First-principles data

trigonal TaWSe$_2$Te$_2$ in P3m1, (0001)-plane biaxial strain: +1% | rVV10 (remark: without LO-TO splitting) | highest Γ-point phonon frequency: 251 1/cm